Relaxed structures from a DFT study of a free-standing (-111) film of 6 cation layers cut from monoclinic (P21/c) Hf0.5Zr0.5O2; Hf and Zr in alternate planes, 2×1 cell, bare, doped with 2 La for Hf and 1 O vacancy per 88 Å² cell

They can include metastable forms, forms that only their symmetry keeps from distorting, and reference structures, such as a clean host or a free molecule. Many lattices were held, and may come from another functional. Learned potentials proposed many of the starting structures, and made any amorphous part.

A film (22 Hf, 2 La, 95 O and 24 Zr atoms), relaxed in r2SCAN+rVV10:
143
Lattice="13.4523 0 0 3.2387 6.5365 0 0 0 32.3" pbc="T T F"
O 8.494 4.312 7.007
O 15.235 4.311 6.979
O 5.558 3.484 7.423
O 12.282 3.464 7.414
O 0.28 0.126 7.531
O 6.993 0.128 7.512
O 3.404 2.278 7.821
O 10.131 2.277 7.84
Zr 3.54 4.418 7.844
Zr 10.256 4.4 7.865
Hf 5.393 1.518 8.104
Hf 12.122 1.524 8.137
O 7.275 6.451 8.161
O 14 6.454 8.163
Zr 2.086 0.814 8.404
Zr 8.805 0.804 8.389
Hf 7.134 4.402 8.448
Hf 13.867 4.403 8.419
O 7.344 2.259 8.908
O 14.067 2.266 8.908
O 11.866 5.352 9.109
O 5.178 5.367 9.159
O 2.365 4.52 9.468
O 9.076 4.466 9.513
O 5.132 1.812 10.046
O 11.853 1.862 10.088
O 2.367 1.119 10.467
O 9.089 1.054 10.464
O 13.603 4.213 10.672
O 6.882 4.189 10.756
Zr 7.11 1.968 11.021
Zr 13.844 2.06 11.043
Hf 12.116 5.56 11.244
O 10.13 6.446 11.228
Hf 5.394 5.604 11.287
O 3.501 6.528 11.265
Zr 8.786 4.904 11.497
Zr 15.592 4.964 11.459
O 4.117 4.038 11.567
Hf 3.862 2.043 11.659
Hf 10.608 1.972 11.725
O 10.772 4.054 11.762
O 14.161 6.391 11.947
O 7.275 6.442 12.029
O 1.888 2.967 12.218
O 8.641 2.828 12.261
O 5.786 2.015 12.526
O 12.542 2.157 12.601
O 12.071 6.149 13.169
O 5.25 5.615 13.437
O 15.818 5.238 13.69
O 3.536 1.932 13.797
O 8.409 4.94 13.797
O 10.467 1.74 13.854
Zr 13.852 6.125 14.222
O 13.623 4.075 14.305
Zr 7.036 6.496 14.26
La 5.683 3.073 14.542
Zr 9.056 3.094 14.519
Hf 2.066 3.269 14.532
O 0.905 1.586 14.718
Zr 12.376 2.492 14.665
La 10.472 6.176 14.763
O 7.629 1.89 14.898
Hf 3.822 6.123 14.977
O 10.876 3.833 15.267
O 3.85 4.058 15.394
O 12.14 0.527 15.468
O 5.217 0.707 15.508
O 5.816 6.083 15.837
O 12.643 6.259 15.834
O 15.239 3.615 16.531
O 8.607 3.791 16.463
O 12.574 2.832 16.904
O 5.787 2.954 17.005
O 3.615 6.026 17.106
O 10.33 5.994 17.185
Zr 10.564 3.798 17.446
O 3.606 1.749 17.524
O 10.369 1.743 17.489
Zr 3.798 3.785 17.504
Hf 5.596 0.902 17.638
Hf 12.304 0.861 17.705
Zr 9.066 0.184 17.814
Zr 2.341 0.198 17.885
O 14.273 5.828 18.023
O 7.54 5.869 18.026
Hf 7.338 3.843 18.111
Hf 14.019 3.793 18.137
O 7.564 1.651 18.39
O 0.816 1.61 18.459
O 12.086 4.7 18.643
O 5.331 4.763 18.686
O 2.498 3.879 19.039
O 9.265 3.855 19.004
O 5.376 1.292 19.666
O 12.09 1.285 19.691
O 9.295 0.495 20.042
O 2.572 0.506 20.066
O 7.079 3.606 20.254
O 13.786 3.589 20.296
Zr 7.322 1.405 20.527
Zr 14.045 1.402 20.586
O 3.622 5.907 20.683
O 10.353 5.905 20.656
Hf 5.578 5.006 20.838
Hf 12.298 5.008 20.834
Zr 9.039 4.383 21.028
O 4.283 3.439 21.139
O 11.004 3.437 21.138
Zr 2.303 4.386 21.058
Hf 4.094 1.396 21.26
Hf 10.793 1.393 21.269
O 7.511 5.761 21.585
O 14.232 5.767 21.59
O 2.106 2.316 21.827
O 8.824 2.312 21.808
O 6.042 1.573 22.18
O 12.748 1.571 22.203
O 5.307 5.43 22.821
O 12.034 5.422 22.814
O 2.54 4.585 23.177
O 9.266 4.584 23.158
O 3.838 1.163 23.374
O 10.55 1.161 23.38
Hf 2.378 2.593 23.872
Hf 9.097 2.596 23.858
Zr 7.247 5.543 23.905
Zr 13.969 5.543 23.914
Zr 5.798 1.885 24.157
Zr 12.516 1.888 24.175
O 7.176 3.469 24.151
O 13.904 3.467 24.158
O 1.077 1.092 24.398
O 7.802 1.092 24.385
Hf 4.123 5.518 24.419
Hf 10.842 5.515 24.408
O 4.133 3.307 24.779
O 10.851 3.309 24.776
O 8.888 6.466 24.883
O 15.609 6.471 24.893
O 5.889 5.6 25.321
O 12.604 5.598 25.32

A film (22 Hf, 2 La, 95 O and 24 Zr atoms), relaxed in r2SCAN+rVV10:
143
Lattice="13.4523 0 0 3.2387 6.5365 0 0 0 32.3" pbc="T T F"
O 8.517 4.332 6.986
O 15.231 4.332 6.989
O 5.57 3.478 7.426
O 12.29 3.484 7.438
O 7.014 0.146 7.538
O 0.276 0.151 7.538
O 3.413 2.285 7.832
O 10.14 2.286 7.845
Zr 3.542 4.422 7.846
Zr 10.277 4.426 7.853
Hf 5.405 1.532 8.146
Hf 12.124 1.536 8.165
O 7.291 6.469 8.196
O 14.019 6.467 8.211
Zr 2.085 0.833 8.41
Zr 8.819 0.829 8.424
Hf 7.153 4.416 8.428
Hf 13.875 4.415 8.443
O 7.355 2.279 8.925
O 14.066 2.278 8.935
O 5.174 5.378 9.119
O 11.9 5.379 9.142
O 2.374 4.472 9.474
O 9.099 4.482 9.477
O 5.143 1.856 10.095
O 11.851 1.853 10.121
O 2.375 1.119 10.486
O 9.108 1.124 10.507
O 6.899 4.218 10.703
O 13.622 4.226 10.712
Zr 7.126 2.043 11.038
Zr 13.825 2.038 11.05
O 3.44 6.514 11.116
O 10.17 6.517 11.117
Hf 5.395 5.596 11.235
Hf 12.111 5.602 11.266
Zr 8.862 4.969 11.452
Zr 15.58 4.971 11.453
O 4.108 4.05 11.599
O 10.829 4.055 11.626
Hf 3.867 2.034 11.712
Hf 10.591 2.033 11.768
O 7.348 6.396 11.99
O 14.052 6.382 12.037
O 1.908 2.931 12.249
O 8.638 2.944 12.273
O 5.804 2.1 12.603
O 12.52 2.104 12.629
O 5.177 6.071 13.242
O 11.859 6.097 13.282
O 15.84 5.211 13.623
O 9.084 5.277 13.67
O 3.627 1.843 13.837
O 10.331 1.806 13.9
O 6.904 4.123 14.234
O 13.631 4.088 14.239
Zr 13.805 6.129 14.187
Zr 7.133 6.18 14.156
Hf 2.122 3.242 14.406
Hf 8.853 3.256 14.471
Zr 5.612 2.579 14.588
Zr 12.312 2.541 14.663
O 0.877 1.675 14.767
O 7.57 1.679 14.799
Hf 3.899 6.189 14.794
Hf 10.586 6.176 14.861
O 10.798 3.997 15.118
O 4.067 3.968 15.185
O 12.14 0.48 15.292
O 5.349 0.604 15.416
O 12.516 6.152 15.835
O 5.892 6.317 15.753
O 8.494 3.719 16.443
O 15.306 3.841 16.444
O 12.68 2.747 16.814
O 5.775 2.907 16.838
O 3.829 5.929 16.893
O 10.265 6.148 17.025
Zr 3.864 3.855 17.32
O 10.263 1.551 17.354
La 10.666 3.81 17.535
Hf 5.537 0.948 17.629
O 3.581 1.836 17.56
Zr 2.39 0.178 17.762
Zr 8.848 0.349 17.776
La 12.219 0.389 17.751
Hf 14.101 3.499 18.039
O 7.546 5.892 17.983
Zr 7.293 3.85 18.053
O 7.423 1.691 18.423
O 0.928 1.547 18.494
O 12.745 5.04 18.504
O 5.331 4.747 18.625
O 2.404 4.396 18.83
O 9.063 3.749 19.12
O 5.353 1.261 19.684
O 12.114 1.388 19.78
O 9.295 0.618 20.034
O 2.583 0.478 20.094
O 13.85 3.55 20.26
O 6.976 3.597 20.351
O 10.412 5.901 20.451
Zr 14.047 1.397 20.641
Zr 7.307 1.472 20.56
O 3.607 5.928 20.718
Hf 5.561 5.019 20.823
Hf 12.371 5.076 20.775
O 4.209 3.436 20.995
O 11.045 3.515 21.029
Zr 2.301 4.382 21.005
Zr 9.034 4.431 21.022
Hf 4.074 1.382 21.256
Hf 10.801 1.476 21.287
O 14.248 5.808 21.53
O 7.525 5.781 21.607
O 2.11 2.325 21.838
O 8.847 2.383 21.84
O 6.038 1.562 22.198
O 12.751 1.633 22.255
O 5.314 5.382 22.815
O 12.045 5.466 22.758
O 2.532 4.604 23.136
O 9.289 4.618 23.169
O 3.837 1.182 23.388
O 10.556 1.188 23.397
Hf 2.373 2.618 23.873
Hf 9.106 2.632 23.881
Zr 7.253 5.561 23.912
Zr 13.987 5.567 23.887
Zr 5.799 1.901 24.174
Zr 12.525 1.911 24.213
O 7.188 3.49 24.187
O 13.918 3.493 24.194
O 1.082 1.103 24.389
O 7.807 1.113 24.375
Hf 4.121 5.527 24.407
Hf 10.858 5.549 24.377
O 4.124 3.337 24.78
O 10.869 3.343 24.782
O 8.896 6.492 24.895
O 15.616 6.472 24.894
O 5.884 5.628 25.314
O 12.621 5.626 25.284

A film (22 Hf, 2 La, 95 O and 24 Zr atoms), relaxed in r2SCAN+rVV10:
143
Lattice="13.4523 0 0 3.2387 6.5365 0 0 0 32.4" pbc="T T F"
O 8.516 4.375 7.044
O 15.29 4.362 7.012
O 12.331 3.512 7.439
O 5.601 3.511 7.501
O 0.332 0.166 7.563
O 7.015 0.186 7.576
O 3.458 2.295 7.849
O 10.174 2.303 7.808
Zr 10.289 4.441 7.887
Zr 3.593 4.453 7.884
Hf 12.173 1.564 8.145
Hf 5.434 1.56 8.227
O 14.06 6.497 8.229
O 7.343 6.493 8.332
Zr 8.846 0.859 8.42
Hf 13.915 4.443 8.446
Zr 2.13 0.862 8.46
Hf 7.182 4.436 8.514
O 14.122 2.312 8.925
O 7.366 2.293 8.994
O 11.919 5.399 9.135
O 5.206 5.413 9.193
O 9.148 4.436 9.53
O 2.429 4.489 9.512
O 11.908 1.937 10.089
O 5.151 1.914 10.199
O 9.155 1.109 10.464
O 2.414 1.19 10.543
O 13.663 4.274 10.697
O 6.91 4.25 10.786
O 0.247 0.024 11.141
Zr 7.133 2.018 11.099
Zr 13.891 2.108 11.059
O 10.163 6.52 11.144
Hf 12.168 5.647 11.247
Hf 5.404 5.646 11.309
Zr 8.843 4.968 11.518
Zr 15.632 5.014 11.477
Hf 10.664 2.081 11.704
O 4.161 4.079 11.726
Hf 3.876 2.062 11.808
O 10.876 4.143 11.782
O 14.175 6.428 11.991
O 8.705 2.891 12.146
O 7.295 6.447 12.082
O 1.919 3.021 12.3
O 12.632 2.245 12.606
O 5.886 2.043 12.824
O 12.023 6.465 13.159
O 5.112 6.093 13.355
O 8.781 5.098 13.64
O 15.804 5.323 13.731
O 10.591 1.822 13.772
O 3.51 1.901 13.93
Zr 7.01 6.105 14.243
Zr 13.878 6.293 14.189
O 13.548 4.263 14.419
Hf 2.041 3.345 14.526
O 6.641 4.093 14.503
La 8.702 2.841 14.603
Zr 12.35 2.589 14.673
O 14.277 1.739 14.789
Zr 5.288 2.661 14.754
La 10.52 5.995 14.783
Hf 3.841 6.255 14.972
O 3.944 4.073 15.316
O 10.817 3.809 15.393
O 12.12 0.607 15.505
O 5.336 0.689 15.477
O 9.286 0.317 15.767
O 5.758 6.352 15.865
O 1.855 3.633 16.55
O 8.61 3.715 16.673
O 5.835 2.872 16.901
O 12.586 2.847 16.969
O 3.601 6.013 17.128
O 10.36 5.99 17.229
Zr 3.796 3.813 17.503
Zr 10.554 3.787 17.54
O 3.658 1.773 17.602
Hf 5.606 0.861 17.712
Hf 12.32 0.877 17.728
O 10.409 1.777 17.753
Zr 2.349 0.202 17.883
Zr 9.078 0.208 17.856
O 14.232 5.823 17.858
O 7.524 5.856 17.994
Hf 7.315 3.821 18.193
Hf 14.037 3.8 18.158
O 0.844 1.609 18.49
O 7.558 1.644 18.467
O 5.345 4.723 18.686
O 12.114 4.727 18.697
O 2.511 3.964 19.044
O 9.232 3.94 19.107
O 12.136 1.146 19.75
O 5.399 1.204 19.727
O 2.589 0.463 20.114
O 9.313 0.468 20.1
O 7.065 3.565 20.333
O 13.813 3.558 20.31
Zr 7.343 1.369 20.603
Zr 14.068 1.359 20.619
O 3.658 5.87 20.791
O 10.386 5.882 20.793
Hf 5.588 4.972 20.897
Hf 12.319 4.975 20.885
O 4.284 3.39 21.131
O 11.026 3.388 21.135
Zr 2.322 4.343 21.099
Zr 9.051 4.349 21.107
Hf 4.106 1.352 21.318
Hf 10.825 1.354 21.317
O 14.25 5.718 21.642
O 7.528 5.726 21.651
O 2.122 2.281 21.873
O 8.848 2.282 21.874
O 6.047 1.569 22.24
O 12.772 1.569 22.246
O 5.345 5.314 22.89
O 12.071 5.318 22.887
O 2.558 4.533 23.226
O 9.287 4.532 23.244
O 3.852 1.111 23.429
O 10.576 1.107 23.425
Hf 2.395 2.545 23.925
Hf 9.123 2.543 23.926
Zr 7.266 5.487 23.983
Zr 13.989 5.486 23.977
Zr 5.818 1.836 24.222
Zr 12.543 1.835 24.226
O 7.211 3.414 24.269
O 13.938 3.414 24.268
O 1.098 1.025 24.404
O 7.822 1.025 24.403
Hf 4.139 5.459 24.474
Hf 10.868 5.46 24.472
O 10.881 3.246 24.84
O 4.148 3.255 24.84
O 8.906 6.426 24.953
O 15.633 6.421 24.95
O 5.9 5.564 25.388
O 12.628 5.563 25.386
